lutetium monohydride (P$\bar{3}$m1) by PBEsol -> electrical resistivity of a square nanowire 8 nm wide at 300 K 29.9 uOhm cm
NaOs$_{2}$Si$_{2}$ (I4/mmm) by PBEsol -> electrical resistivity of a square nanowire 8 nm wide at 300 K 21.8 uOhm cm
RbRhAs (P4/nmm) by PBEsol -> electrical resistivity of a square nanowire 8 nm wide at 300 K 44.0 uOhm cm
RbThAu$_{4}$ (P6/mmm) by PBEsol -> electrical resistivity of a square nanowire 8 nm wide at 300 K 20.7 uOhm cm
CaCdN (P4/nmm) by PBEsol -> electrical resistivity of a square nanowire 8 nm wide at 300 K 20.7 uOhm cm
SrCoRuAs$_{2}$ (I$\bar{4}$m2) by PBEsol -> electrical resistivity of a square nanowire 8 nm wide at 300 K 60.5 uOhm cm
Zr$_{2}$CuSb$_{3}$ (P$\bar{4}$m2) by PBEsol -> electrical resistivity of a square nanowire 8 nm wide at 300 K 54.3 uOhm cm
Sc$_{2}$RuPd (Fm$\bar{3}$m) by PBEsol -> electrical resistivity of a square nanowire 8 nm wide at 300 K 21.9 uOhm cm
CaPd$_{5}$P (P4/mmm) by PBEsol -> electrical resistivity of a square nanowire 8 nm wide at 300 K 25.0 uOhm cm
rock-salt lanthanum monoselenide (Fm$\bar{3}$m) by PBEsol -> electrical resistivity of a square nanowire 8 nm wide at 300 K 29.3 uOhm cm
Pt$_{2}$CdZn (P4/mmm) by PBEsol -> electrical resistivity of a square nanowire 8 nm wide at 300 K 13.7 uOhm cm
CaNiCuP$_{2}$ (I$\bar{4}$m2) by PBEsol -> electrical resistivity of a square nanowire 8 nm wide at 300 K 30.6 uOhm cm
ScNbB4 (P6/mmm) by PBEsol -> electrical resistivity of a square nanowire 8 nm wide at 300 K 23.2 uOhm cm
Li$_{2}$RhGa (F$\bar{4}$3m) by PBEsol -> electrical resistivity of a square nanowire 8 nm wide at 300 K 21.7 uOhm cm
LiMgPdAl (F$\bar{4}$3m) by PBEsol -> electrical resistivity of a square nanowire 8 nm wide at 300 K 16.0 uOhm cm
Mg$_{2}$PdPt (I4/mmm) by PBEsol -> electrical resistivity of a square nanowire 8 nm wide at 300 K 11.1 uOhm cm